Calculated properties

r²SCAN+rVV10 predicts that a wurtzite-structured Al0.86B0.14N(0001) thin film with nitrogen-terminated WN(0001) top and bottom electrodes shorted together (8 cation planes thick, ordered alloy with zigzag chains of the rarer cation, NiAs-type WN strained to fit the film, abrupt single-domain model, at the interface that the polarization points toward) (remark: not checked against measurements; the electrode is strained by up to 5.5%; an electrode reconstructed) has an areal density of contacts from the film's Al to the electrode's N of 17.9 per nm², a shortest length of contacts from the film's Al to the electrode's N of 1.94 Å, a mean length of contacts from the film's Al to the electrode's N of 2.11 Å, an areal density of contacts from the film's Al to the electrode's W of 10.8 per nm², a shortest length of contacts from the film's Al to the electrode's W of 2.94 Å and a mean length of contacts from the film's Al to the electrode's W of 3.19 Å.